DFT-PBEsol gives SrCu2O3 (Pmmn) a density of states within about 0.4 eV of the Fermi energy of 0.314 states/eV per atom.
r²SCAN+D3(BJ) gives MgSnAs2 (R3m) a density of states within about 0.4 eV of the Fermi energy of 0.071 states/eV per atom.
DFT (LDA) predicts that Cd substituting for Sn in Li2AgSn (Fm-3m) (1 out of 8) has a density of states within about 0.4 eV of the Fermi energy of 0.255 states/eV per atom.
DFT-PBE gives Mn substituting for Fe in L12 FePd3 (Pm-3m) (x_Mn = 25%) a density of states within about 0.4 eV of the Fermi energy of 0.907 states/eV per atom, a spin polarization near the Fermi level of -36.78 %, a net spin magnetization integrated over the cell of 17.34 μB and a largest atomic spin magnetic moment of 3.898 μB.
DFT (r2SCAN) gives the neutral N interstitial in RuPt (P-6m2) (36-atom supercell) a density of states within about 0.4 eV of the Fermi energy of 1.233 states/eV per atom.
PBE+SOC predicts that HfZrAs2 (P-6m2) has a density of states within about 0.4 eV of the Fermi energy of 0.339 states/eV per atom.
DFT (r2SCAN) predicts that orthorhombic PtSi has a density of states within about 0.4 eV of the Fermi energy of 0.216 states/eV per atom.
DFT-PBE predicts that a neutral Ge-on-Sr antisite in BaSrGe2O6 (P4/mmm) (40-atom supercell) (remark: doubtful) has a density of states within about 0.4 eV of the Fermi energy of 0.038 states/eV per atom.
PW91 predicts that Ru substituting for Co in TiCoNiSi6 (P3m1) (1 in 4) has a density of states within about 0.4 eV of the Fermi energy of 0.333 states/eV per atom.
PW91 gives Hf substituting for Nb (next to 12 Co and 4 Nb) in TaNb3Co8 (P-4m2) (1 out of 6) a density of states within about 0.4 eV of the Fermi energy of 1.392 states/eV per atom.
DFT-PBEsol predicts that a neutral vacant B site in ThRu2B2 (Fddd) (30-atom supercell) has a density of states within about 0.4 eV of the Fermi energy of 0.421 states/eV per atom.
DFT-PBEsol gives Hg substituting for In (site 2 of 2) in In3AlN2P2 (Cmm2) (x_Hg = 8.33%) a density of states within about 0.4 eV of the Fermi energy of 0.142 states/eV per atom.
DFT (LDA) predicts that A15 Mo3Ga (Pm-3n) has a density of states within about 0.4 eV of the Fermi energy of 0.464 states/eV per atom.
r²SCAN+rVV10 gives fcc Pd (remark: doubtful) a density of states within about 0.4 eV of the Fermi energy of 1.552 states/eV per atom.
DFT (r2SCAN) gives Si6Ge5Sn (P3m1) a density of states within about 0.4 eV of the Fermi energy of 0.059 states/eV per atom.
PBE+D3(BJ) gives In2GaAs2Sb (P3m1) a density of states within about 0.4 eV of the Fermi energy of 0.091 states/eV per atom.
PW91 gives Re substituting for W in WPt3 (I4/mmm) (x_Re = 20%) a density of states within about 0.4 eV of the Fermi energy of 0.710 states/eV per atom.
vdW-DF-cx predicts that AlBNSb (P-6m2) (remark: doubtful) has a density of states within about 0.4 eV of the Fermi energy of 0.096 states/eV per atom.
PBE+D3(BJ) gives NbMo2S6 (Cm) (remark: doubtful) a density of states within about 0.4 eV of the Fermi energy of 0.329 states/eV per atom.
DFT-PBE gives a neutral W-on-Zr antisite in HfZrW4 (F-43m) (24-atom supercell) a density of states within about 0.4 eV of the Fermi energy of 0.474 states/eV per atom.
DFT (r2SCAN) predicts that fcc Pb (remark: doubtful) has a density of states within about 0.4 eV of the Fermi energy of 0.465 states/eV per atom.
AM05 gives MoSi (P-6m2) a density of states within about 0.4 eV of the Fermi energy of 0.420 states/eV per atom.
RPBE predicts that VTaO4 (I41md) has a density of states within about 0.4 eV of the Fermi energy of 0.330 states/eV per atom, a spin polarization near the Fermi level of 98.37 % and a largest atomic spin magnetic moment of 1.769 μB.
DFT-PBE gives C substituting for N in rock-salt HfN (1 out of 16) a density of states within about 0.4 eV of the Fermi energy of 0.298 states/eV per atom.